Crystal & Symmetry & Theory & Remark & Formation enthalpy [eV per atom] \\
\hline
rhombohedral ordered In₀.₆Al₀.₄Sb & R3m & optB88-vdW & doubtful: it includes the strain energy of another functional's geometry & -0.1 \\
In5Ga3Te4Se4 & P3m1 & r2SCAN+D3(BJ) & - & -0.5 \\
orthorhombic Ni₄PtFe₃ & Pmmm & DFT-r2SCAN & doubtful: it includes the strain energy of another functional's geometry & -0.1 \\
monoclinic ordered CuGaSe₀.₅Te₁.₅ & Cm & PET-MAD-S 1.6 (machine-learned potential) & - & -0.4 \\